Simulation summary

[r²SCAN] Sc3CuO6 (P-1), +1.5% biaxial strain in the (010) plane: energy relative to the unstrained cell = 5.259 meV/atom, mean in-plane stress, positive in tension = 5.072 GPa
[OFR2] TiAg (P4/mmm): density of states within about 0.2 eV of the Fermi level = 1.297 states/eV per atom, mean Fermi velocity = 3.704 10⁵ m/s
[sX-LDA] TiSiC2 (R3m), +1% uniaxial strain along [0001]: calculated smallest direct gap = 1.899 eV
[r²SCAN] VCr2 (I4/mmm): bulk modulus = 255 GPa
[HSE] TiTa2Mn (P4/mmm): calculated band gap = 0.0 eV
[optPBE-vdW] HfRh2Cu (P4/mmm): calculated band gap = 0.0 eV
[HSE] Na3LuO3 (Pm-3m): formation energy = -2.2 eV per atom
[GGA-PBEsol] AuAsO4 (I-4) (remark: doubtful: two programs disagree under PBEsol): hole mass (harmonic mean over directions) = 3.426 m_e
[MACE-MPA-0 (machine-learned potential)] Cs2KCuF6 (Fm-3m) (remark: without LO-TO splitting): highest zone-center phonon = 448 cm⁻¹
[MACE-MPA-0 (machine-learned potential)] LiTiNO (P-6m2): volume = 10 Å³ per atom
[GGA-PBEsol] LiAlC (F-43m): lowest optical phonon at the zone centre (negative if imaginary) = 537.1 cm⁻¹, mean electronic relative permittivity = 7.281, long-wavelength refractive index (mean over directions) = 2.698, birefringence (extraordinary less ordinary index) = 0.000
[HSE06+D3] gamma-H4NBr (P4/nmm), +1.5% uniaxial strain along [100], other dimensions held: calculated band gap = 5.6 eV